First-principles data

tetragonal MnNbNi2 [I4/mmm], on the lattice of MoMnNi2
functional: r2SCAN
bulk modulus B: 217 GPa

orthorhombic GaMgO4V [Imma]
functional: MACE-MPA-0 (machine-learned potential)
bulk modulus B: 175 GPa

rhombohedral BIn6Sb7 [R3]
functional: SevenNet-0+D3(BJ) (machine-learned potential)
bulk modulus B: 41 GPa

orthorhombic Ag2Ta [Immm]
functional: r2SCAN
bulk modulus B: 158 GPa

orthorhombic CaPb2Te3 [Immm]
functional: LDA
bulk modulus B: 48 GPa

hexagonal AsBa2BiLi2 [P-6m2]
functional: PBEsol
bulk modulus B: 34 GPa

orthorhombic AuTa3 [Cmmm], at 8 GPa
functional: PET-OMat-S (machine-learned potential)
bulk modulus B: 224 GPa

fluorite titanium dioxide [Fm-3m]
functional: r2SCAN
bulk modulus B: 275 GPa
measured: TiO2 (rutile, P42/mnm): bulk modulus 211.5 GPa (adiabatic)

cubic AlCoCuMn [F-43m]
functional: SevenNet-0 (machine-learned potential)
bulk modulus B: 122 GPa

hexagonal AgAuK2Se2 [P-6m2]
functional: MACE-MPA-0 (machine-learned potential)
bulk modulus B: 29 GPa

cubic Ba6O8Zr [Fm-3m]
functional: PBEsol
bulk modulus B: 82 GPa

tetragonal Co3MoSi5 [I-4m2]
functional: PBEsol
bulk modulus B: 202 GPa

PdPt2Sb2 [R-3m]
functional: PBEsol
bulk modulus B: 145 GPa

tetragonal FeIr2W [P4/mmm]
functional: MACE-MPA-0 (machine-learned potential)
bulk modulus B: 313 GPa

monoclinic GeNbSiTaV2 [Pm]
functional: PET-OMat-S (machine-learned potential)
bulk modulus B: 186 GPa

tetragonal GePtSn2Sr [I4mm], on the lattice of SrNiSn2Ge
functional: r2SCAN
bulk modulus B: 103 GPa